DFT results

Calculations on Ba2PtGa in R3m with DFT (PBEsol) yield an average DOS within approximately ±0.2 eV of the Fermi level of 1.016 states/eV per atom, a modulus of rigidity (Hill average) of 6.63 GPa, an isotropic Young's modulus in the Voigt–Reuss–Hill (VRH) scheme of 17.70 GPa, an elastic stiffness c11 of 50.33 GPa, an elastic stiffness c12 of 28.62 GPa and an elastic stiffness c13 of 6.33 GPa.
With SOGGA, we obtain for the (001) surface of V11Ru in Immm (18.7 Å film) (remark: doubtful: it includes the strain energy of another functional's geometry) a surface formation energy of 3.0 J/m^2.